At the WC level, Mn2B [I4/mcm] shows an electronic density of states near the Fermi level (within about 0.2 eV) of 0.812 states/eV per atom. At the vdW-DF2 level, B2 AlY shows an electronic density of states near the Fermi level (within about 0.2 eV) of 0.418 states/eV per atom and a ⟨vF⟩ of 5.313 10⁵ m/s.